crystal, symmetry, functional, remark, elastic Debye temperature θD [K]
AuSr₂LiO₄, P4/mmm, SG4, -, 377.8
AlCd₂LiSe₄, I-42m, N12, -, 219.6
copper niobate (CuNb₂O₆), P-1, MACE-MPA-0 (machine-learned potential), not the ground state, 430.2
AlPt₂W, P4/mmm, PBEsol, -, 329.6
AuMgSr₂, R3m, PBEsol, -, 125.4
SnPtMg, F-43m, PBEsol, -, 237.6
SrAu2Zn, R-3m, PBEsol, -, 187.6
KIn2, Imma, PBEsol, -, 163.5
SnAl₃Ru₄, Pmmm, PBEsol, -, 480.4
ZnPtY₂, P4/mmm, PBEsol, -, 257.2
Ag₂Ba₂SeTeBr₂, P4mm, HISS+SOC, -, 160.9
LaZnGa2, P4/mmm, HSE06, -, 300.8